monoclinic C15H10F2N2O5 (Pc) / HSE06 / computed band gap: 3.0 eV